{"compound": "Mo", "space_group": "Im-3m, No. 229", "system": "Ga replacing Mo at a ⟨100⟩ dislocation of edge character, dislocation with b = ⟨100⟩ lying along ⟨011⟩ in the (011) slip plane, defect–image distance 8.9 Å along the line", "method": "PBEsol", "nearest-neighbor distance of Ga in the bulk [Å]": 2.74, "Löwdin charge of Ga in the bulk [e]": -0.83}
{"compound": "isolated Ga atom dissolved in a-SiO2 (OH:Si = 1:6)", "system": "defect charge +3, energetically preferred site of each cell, arithmetic mean over cells", "method": "r2SCAN", "remark": "this method missed its lab check; the glass is a bond-switching model", "first-neighbour distance of the Ga atom [Å]": 1.86}